Computed values

| Crystal | Space group | Case | Theory | Remark | Result |
|---|---|---|---|---|---|
| Ge–Ge bond-breaking reaction of N(CH3)4⁺/OH⁻ with Ge(GeH3)(OH)2-GeH3, a cluster model for germanium, in water | - | with 3 extra water molecules treated explicitly, 1 mol L⁻¹ preassembled etchant, via an associative pathway | LC-ωPBE-D3(BJ)/SMD//B3LYP-D4 | this method missed its lab check | relative free energy of the product complex (PC) at 25 °C, with the sum of the isolated reactants set to zero -6.1 kJ mol⁻¹ |
| reaction BC* → B* + C* on Si-terminated MnP-type RhSi(011) (axes b < a < c) | - | - | RPBE//rev-vdW-DF2 | only an estimate, as no saddle converged | activation energy (Ea) relative to the adsorbed reactant state 1.83 eV |
| hydrogen-terminated germanium (100)-(2×1) with one hydrogen atom at each end of every dimer | - | band of the Hf-N stretch of N bonded to two C and Hf (mixed with the rock of CH3 bonded to N; the lower in wavenumber of 2 such; one mode per cell) at the reacting site after the step Ge-H* + Hf(NEtMe)4 → Ge-Hf(NEtMe)3* + HNEtMe, cell covering 1.3 square nanometres | rev-vdW-DF2 | the product may have lower forms | bond length averaged over the stretching bonds 2.015 angstrom |
| α-quartz silicon(IV) oxide | - | F–N defect pair (F_i–N_O), global-minimum configuration found for each charge state | DFT-r2SCAN | not checked against measurements | (+/0) charge transition level above the VBM 0.91 eV; pressure coefficient of the (+1/0) transition level relative to the valence band maximum 23 meV/GPa; pressure coefficient of the (+1/0) transition level relative to the conduction band, as depth below the CBM 70 meV/GPa |
| H2O_ads + O_ads → 2 OH_ads on the (0001) surface of ruthenium | - | - | r2SCAN+rVV10//rev-vdW-DF2 | the same calculation in rev-vdW-DF2 missed its lab check | activation barrier with respect to the separately adsorbed reactants 0.61 eV |
| cleavage of the AsOBr–O bond in gas-phase AsO2Br | - | - | PBE0-D3(BJ)//ωB97X-D3(BJ) | not checked against measurements | ΔE_diss(0 K) 2.80 eV |
| gaseous SnFCl2 | - | name: dichlorofluorotin | ωB97X-D3(BJ) | - | Hirshfeld atomic charge of Sn 0.60 e; Hirshfeld atomic charge of F -0.28 e; Hirshfeld charge on each Cl atom -0.16 e; integrated spin density on the Sn atom (Hirshfeld partitioning) 0.60; integrated spin density on the F atom (Hirshfeld partitioning) 0.09; per-atom Cl Hirshfeld spin population 0.15 |
| amorphous HfO2 at zero adsorbate coverage | - | ligand transfer O* + NbCl5 → O-NbCl4* + Cl*, which hands Cl to a top Hf atom (originally bonded to 5 O), simulation cell with a 1.19 nm² cross-section parallel to the surface | r2SCAN+rVV10 | not checked against measurements; one patch of a glass that a learned potential made; the ligand ends on another atom | minimum ΔE_rxn over the sites sampled (separated reactants → product) -3.88 eV |
| the reaction MoOBr3* → MoOBr2* + Br* on Mo(110) precovered with 8.9 C per nm² | - | 1.12 nm² cell | optB88-vdW//rev-vdW-DF2 | the same calculation in rev-vdW-DF2 missed its lab check on clean surfaces' barriers; the surface itself rearranges; an adsorbed state may be short-lived; the layer has a lower arrangement that the search missed; may include a further rebuilding of the surface | activation energy (Ea) relative to the adsorbed reactant state 0.01 eV |
| Si30C10O55H30 model of organosilicate glass (SiCOH) with a methyl-to-silicon ratio of 1:3 | - | reaction Si-CH3 + HCl → Si-Cl + CH4 of one molecule with one Si-CH3 bond, one representative site, d(Si–C) = 1.83 Å, attacked Si bound to 3 O + 1 C, leaving C to 3 H + 1 Si, ∠Si–C–X = 109°, 111°, 112° | rev-vdW-DF2 on r2SCAN+rVV10 geometries | barely checked against measurements; the glass is a bond-switching model; probably about 0.2 eV too low, to judge by coupled cluster on molecules | transition-state energy relative to the gas-phase molecule and pristine glass 1.73 eV; activation energy relative to the molecule's lowest-energy state next to the bond 1.90 eV |
| zinc-blende SiGe | F-43m | interstitial Zn, an ordered alloy, in its lowest form at each charge | DFT-HSE06 | not checked against measurements | (2+/+) charge transition level above the VBM 0.14 eV; pressure coefficient of the (+2/+1) transition level relative to the valence band maximum 0 meV/GPa; pressure coefficient of the (+2/+1) transition level relative to the conduction band, as depth below the CBM -18 meV/GPa |
| one nickel atom on free-standing monolayer 1H-WSe2 with a vacancy of one tungsten and three of its selenium neighbours (cut from the upper face) | - | - | HSE06+rVV10 on r2SCAN+rVV10 geometries | the same calculation in r2SCAN+rVV10 missed its lab check | −ΔE_ads at the most stable site, relative to the free atom 4.02 eV; energy at the most stable site relative to an adatom on the pristine sheet -2.24 eV |
| wurtzite gallium mononitride | - | H–Fe defect pair (H_i–Fe_Ga), charge +1, spin 5/2, about C3v symmetry, nucleus: Ga with 4 N at 1.90 to 2.01 Å and 1 Fe at 2.65 Å, 2.65 Å from the atom with the most spin, mean of 3 alike | DD-PBE0 on HSE06 geometries | - | spin density integrated over the atom's Voronoi cell 0.003 electrons |
| Au | Fm-3m | in shear on (111) along [11-2], other stresses relaxed | DFT-PBEsol | the same calculation in r2SCAN missed its lab check; so low a stress is rough, and there may be a later peak | ideal shear strength (first maximum of the true stress) 0.72 GPa |
| adsorbate-free W (110) facet | - | reacted SiH3(NiPr2) (split into C6H16NSi (on W) and H (on W)), adsorption density 0.88 nm⁻² | r2SCAN on r2SCAN+rVV10 geometries | other products may be lower | work function Φ of the adsorbate/substrate system 3.90 eV |
| alpha-aluminium oxide | R-3c, no. 167 | substitutional Ru on the Al site, N↑ − N↓ equivalent to 1 μB at q = -2 and 2 μB at q = -3, higher-lying local minimum at q = -2 | r2SCAN + one-dimensional multiphonon theory with HSE06 coupling | one charge is never the lowest (negative U); the carrier changes its orbital on the way; other routes probably dominate; such values missed their lab check badly, and real capture can be far faster | electron capture cross-section σn at room temperature via direct multiphonon emission, defect charge q = -2 before capture 1.9e-24 cm² |
| Cl-covered Si(001)-2×1 | - | reaction Sn (second layer) + Si (top layer) → Sn (top layer) + Si (second layer) (direct exchange between the top two layers; the two bonded atoms swap places directly, with no adatom or vacancy to help), 2.36 nm² cell | transition-state theory on RPBE//r2SCAN+rVV10 | not checked against measurements | log10 k (k in s⁻¹) at 400 °C -8.8; log10 k (k in s⁻¹) at 600 °C -3.7; log10 k (k in s⁻¹) at 800 °C -0.5; log10 k (k in s⁻¹) at 1000 °C 1.6 |
| O3 on clean Cu(100) | - | coverage 0.99 per nm², reacted: split into O (on Cu) and O2 (on Cu), 1 O-O bond opened | rev-vdW-DF2 | the same calculation in r2SCAN+rVV10 missed its lab check; other products may be lower | ΔE_ads, reactive, from the gas phase (exothermic < 0) -4.85 eV |
| wurtzite Al0.75Sc0.25N with 4.17% In on the cation sublattice | - | cell and ions relaxed to zero stress, single Al34Sc12In2N48 SQS cell | DFT (LDA) | not checked against measurements | a-axis lattice constant 3.214 angstrom; c lattice parameter 4.991 angstrom |
| 4H-carborundum | P6_3mc, no. 186 | substitutional Fe on the Si site, 4H polytype, charge +1, spin 3/2, on the hexagonal site of Si, about C3v symmetry, nucleus: C with 3 Si at 1.89 to 1.91 Å and 1 Fe at 1.95 Å, 1.95 Å from the atom with the most spin, mean of 3 alike | DFT-HSE06 | the ground state is unsure | A_iso(¹³C) -8.32 MHz; b(¹³C) (where A∥ = a + 2b) -4.74 MHz; spin density integrated over the atom's Voronoi cell -0.143 electrons; spin-up minus spin-down s occupation in the atom's PAW sphere -0.007 electrons; p-projected spin magnetization within the atom's PAW sphere -0.095 electrons |
| non-crystalline In–Ga–Zn oxide with [In]:[Ga]:[Zn] = 3:1:1 | - | O atom (bonded to 3 In and 1 Ga; 3.72 Å from the defect) at interstitial H (charge +1; as a hydroxyl; nearest metals In at 2.4 Å, In at 2.8 Å, Zn at 2.8 Å, In at 2.8 Å and In at 2.9 Å) | LAK on r2SCAN geometries | such values missed their lab check; a learned potential made the glass | ¹⁷O quadrupole coupling constant (C_Q) -1.01 MHz |
| adlayer of acac on Si-terminated CoSi2(111) | - | 1.49 nm² cell, acac: acetylacetonate | optB88-vdW//rev-vdW-DF2 | not checked against measurements; the surface itself rearranges; the thin slab's top layer has slid | mean formation energy per adsorbate at 4.7 per nm², referenced to CH4(g), H2O(g) and H2(g) 4.50 eV; mean formation energy per adsorbate at 5.4 per nm², referenced to CH4(g), H2O(g) and H2(g) 4.74 eV |
| NaAu2 | Fd-3m, no. 227 | r²SCAN geometry | DFT-HSE06 | - | G/A (ballistic) across (001) 0.483 ×10¹⁵ S/m²; G/A (ballistic) across (110) 0.481 ×10¹⁵ S/m²; G/A (ballistic) across (111) 0.458 ×10¹⁵ S/m² |
| 3-layer stack of InSe in AbbA BaaB AbbA stacking | - | registry given bottom first, anions in caps | HSE06-D3(BJ) on r2SCAN+rVV10 geometries | not checked against measurements | ΔV (top vacuum − bottom vacuum) 0.0 mV; out-of-plane polarization P_2D (positive upward) 0.000 pC/m |